DFT results

| formula | symmetry | case | functional | remark | result |
|---|---|---|---|---|---|
| second TS of F⁻-induced Ti–O bond scission in aqueous Ti(OH)3-OTi(OH)3 (a molecular model of TiO2) | - | 3 further explicit waters, etchant at 1 mol/L, a path on which the metal first binds the new group; at this point: Ti-O breaks | B3LYP-D4/C-PCM | - | length of the Ti–O bond to the leaving group 2.915 Å; imaginary frequency magnitude 78 1/cm |
| hexagonal GaN | - | substitutional Ru on the Ga site, net spin 1 μB at charge +2 and 0 μB at charge +1 | r2SCAN meta-GGA | such values missed their lab check | ΔE_rel at q = +2, initial geometry q = +1 0.40 eV; Huang–Rhys factor in charge state +2, starting from the geometry of charge state +1 6.9; effective vibrational quantum ħΩ at charge +2 along the generalized coordinate Q between charge states +2 and +1 47 meV; ΔE_rel at q = +1, initial geometry q = +2 0.42 eV; Huang–Rhys factor in charge state +1, starting from the geometry of charge state +2 7.2; effective vibrational quantum ħΩ at charge +1 along the generalized coordinate Q between charge states +2 and +1 49 meV |
| the aqueous cleavage of the Sn-O bond of Sn(CH3)(OH)2-OSn(OH)2CH3 (a cluster model of a tin-oxo resist) by HF with H3O⁺ | - | 3 further explicit waters, etchant at 1 mol/L, its parts already together, an alternative to the lowest path found, a path on which the metal first binds the new group | r²SCAN-D4/SMD//B3LYP-D4 | this method missed its lab check; the metal has fewer neighbors than in many solids, so may react far more easily than its film; the metal may hold too few waters; ωB97M-V's barriers on metals are below measured ones; forms with a further bridge, which can be much lower, were left out | ΔG‡(25 °C, largest rise from reactants or any earlier minimum) 50.9 kJ mol⁻¹ |
| monoclinic Ga2O3 | - | Ga self-interstitial, charge +2, spin 1/2, about Cs symmetry, nucleus: O with 3 Ga at 1.80 to 1.92 Å, 5.07 Å from the atom with the most spin, mean of 2 alike | r²SCAN on HSE06 geometries | this charge is never the stable one; in a test radical the isotropic part was over 25% off the all-electron value | a_iso(¹⁷O) -5.26 MHz; ¹⁷O axial hyperfine parameter b with A∥ = a + 2b -0.46 MHz |
| cassiterite (SnO2) | - | missing O atom, in its lowest form at each charge | r2SCAN meta-GGA | not checked against measurements | trace of the relaxation volume tensor for q = +2, EF at the VBM 1.2 Å^3; ΔV_rel (q = +2, EF = EC) 18.3 Å^3; linear strain dependence of the formation energy under in-plane biaxial tension on (001), defect charge +2, Fermi level pinned at the valence band edge 36 meV/%; linear coefficient of E_f(ε) for uniaxial stress in the [100] direction, ε > 0 in tension, charge state +2, εF at the VBM 7 meV/% |
| amorphous HfO2 surface bearing 6.7 OH groups per nm² | - | inhibitor layer of imidazole (bound by imidazole + OH* → C3H3N2* + H2O), 1.19 nm² cell | ωB97M-V//r²SCAN+rVV10 | r2SCAN+rVV10 missed its lab check on layers' densities and losses; one patch of a glass that a learned potential made; the full layer is unfavourable at 200 °C and 100 Pa | ΔE per molecule added, θ = 2.5 → 3.3 nm⁻² 0.38 eV; ΔE per molecule added, θ = 3.3 → 4.2 nm⁻² 0.83 eV |
| gas-phase reaction SeH(NHtBu) → Se + tBuNH2 | - | - | transition-state theory on r²SCAN-D4//PBE0-D3(BJ) | not checked against measurements; the products need a change of spin | log10 of the HPL rate constant k∞ in s⁻¹ at 200 °C -1.5; log10 of the HPL rate constant k∞ in s⁻¹ at 300 °C 1.1; log10 of the HPL rate constant k∞ in s⁻¹ at 400 °C 2.9 |
| otherwise hydrogen-covered (0001) face of 4H-SiC with bilayer steps | - | reaction CH3* → CH2* + H* (decomposition of an adsorbed fragment; the group's H moves to a surface C atom that is two bonds from its site) at two neighbouring atoms of a step's edge (C-CH3 and bare C), 2.62 nm² cell | r²SCAN+rVV10 | - | d(H-C) of the new bond, product 1.10 Å |
| reaction Mo((CH3)3CN)2Cl2* + BH2* → Mo((CH3)3CN)2Cl* + BH2Cl* on Mo(110) | - | - | r²SCAN+rVV10//rev-vdW-DF2 | this method puts whole depositions too far uphill | reaction energy with each species adsorbed separately 0.87 eV |
| clean Cu(111) | - | reaction Hf(OtBu)4 → C16H35HfO4* + H* (by C-H scission; Hf(OtBu)4 = tetrakis(tert-butoxo)hafnium) at a full inhibitor layer of butanethiol (bound by BuSH → C4H9S* + ½ H2; 6.1 per nm²), 1.48 nm² cell, gas at 10 Pa | transition-state theory on r²SCAN+rVV10 | not checked against measurements; a surface atom is drawn up, over an unknown barrier; from a constrained structure, not a true saddle; with estimated vibrations | Arrhenius Ea of the reaction from the adsorbed state at 250 °C 4.07 eV; log10 of the pre-exponential factor for the reaction from the adsorbed state in s⁻¹ at 250 °C 11.6; common logarithm of the forward reaction rate coefficient (per second, from the adsorbed state) at 250 °C -27.6; log10 of the probability of reaction per gas-surface collision at 250 °C -44.1 |
| Ir | Fm-3m | vacancy-trapped phosphorus, P next to 12 Ir | r²SCAN+rVV10 on rescaled r²SCAN geometries | not checked against measurements; the small cell strains the interstitial, raising its energy | binding energy of interstitial phosphorus to the vacancy excluding ZPE (positive for attraction) 3.92 eV; vacancy trap binding energy for the phosphorus interstitial (attraction positive, r2SCAN ZPVE included) 3.99 eV |
| hydroxyl-covered (0001) face of alpha-Al2O3 with 15.3 bridged OH groups/nm² | - | band of the bend of CH bonded to two C (mixed with the skeletal bend at CH bonded to two C and Hf; the 4th highest in wavenumber of 7 such; one mode per cell) at the reacting site after the step O-H* + Hf(MeCp)2Me(OMe) → O-Hf(MeCp)2(OMe)* + CH4, 1.4 nm² cell | GGA-PBEsol | such values missed their lab check in r2SCAN+rVV10; the product may have lower forms | harmonic wavenumber 932 1/cm |
| clean Ru(0001) | - | CF3C2H4SH adsorbed, 1.01 nm² cell | RPBE//r²SCAN+rVV10 | not checked against measurements | adsorption energy for molecular (undissociated) adsorption, negative if favourable -0.57 eV |
| Cu2O(100) surface bearing 5.6 bridging OH groups per nm², representing the native oxide of copper | - | reaction [C2H3O2]* + Ru(EtCp)2 → EtCp* + [C2H3O2]Ru(EtCp)* (Ru(EtCp)2 = bis(ethylcyclopentadienyl)ruthenium) at a full inhibitor layer of acetic acid (bound by AcOH + OH* → C2H3O2* + H2O; 5.6 per nm²), 1.43 nm² cell | optB88-vdW//r²SCAN+rVV10 | not checked against measurements; a surface atom is drawn up, over an unknown barrier | reaction energy with the products still adsorbed, referenced to the separated reactants 3.29 eV |
| aqueous process that converts HF + In(OH)2(OInF(OH)(H2O))(H2O) to InF2(OH)(H2O) + In(OH)3(H2O) | - | undissociated molecules at 1 mol/L in pure water, no explicit solvent | PBE0-D3(BJ)/SMD//B3LYP-D4 | checked against only a few measurements; the continuum hydrates HF too weakly | ΔG at 25 °C 4.0 kJ mol⁻¹ |
| zinc-blende GaSb | - | Cl at an interstitial site | DD-RSH-CAM | - | closest chlorine–gallium distance, charge state +1 2.29 Å |